Simulation summary

We ran DFT (PBEsol) on Sn2Rh4YCa (space group No. 187) (remark: without LO-TO splitting) and found that its highest-frequency Γ mode without LO–TO splitting is 210 cm⁻¹.
When Ge5Sb3 (space group No. 221) is calculated with DFT (r2SCAN) (remark: doubtful: the cell and its end members may not have kept one structure), the enthalpy of mixing ΔH_mix with respect to pure R-3m antimony and R-3m germanium is 42.87 meV atom⁻¹.
When Mo3V3B4 (space group No. 5) is calculated with HSE03, the N(E) within ~0.4 eV of EF is 0.352 states/eV per atom.
We ran PBEsol+DMFT on the (10-10) face of Ga3RhSc3Si2 (space group No. 189) (5.7 Å thin film) and found that its largest long-lived d-shell local moment in the paramagnetic state is 0.040 Bohr magnetons, its largest instantaneous d-shell magnetic moment is 1.189 Bohr magnetons and its quasiparticle mass enhancement is 1.013.
We ran DFT (PBEsol) on the (010) surface of VMo3 (space group Immm) (8.7 Å film) and found that its computed bandgap energy is 0.00 eV.
When a neutral P antisite on the Al site (P_Al) (site 5 of 6) in Al3N2P (space group No. 8) (vs. pure elements, 36 atoms/cell) is calculated with r2SCAN+D4, the energy of formation is 4.12 eV.
We ran DFT (r2SCAN) on the (110) face of ZnNi4 (space group No. 87) (11.7 Å thin film) (remark: doubtful) and found that its E_surf is 2.63 J m⁻².
When Fe at the Al position (Fe_Al) in Al3In2RhY3 (space group No. 157) (1 of 9 replaced) is calculated with DFT (LDA) (remark: doubtful: it includes the strain energy of another functional's geometry), the substitution energy is 2.01 eV.
When KHBrI (space group No. 6) is calculated with DD-RSH-CAM+SOC, the computed largest gap near EF is 6.481 eV and the computed E_LUMO − E_HOMO is 6.481 eV.
We ran DFT (PBEsol) on Ta at the Ti position (Ta_Ti) in Ti2Si3C5 (space group No. 119) (1 of 10 replaced) and found that its substitution energy is 0.34 eV.
When Ga at the Ge position (Ga_Ge) in cristobalite-type GeO2 (space group No. 92) (1 of 8 replaced) is calculated with r2SCAN+rVV10 (remark: doubtful: it includes the strain energy of another functional's geometry), the substitution energy is 2.35 eV.
When a neutral Mo vacancy (Vac_Mo) in Mo2V (space group No. 139) (27-atom supercell, Mo-rich conditions) is calculated with PET-OMat-S (machine-learned potential), the energy of formation is 3.71 eV.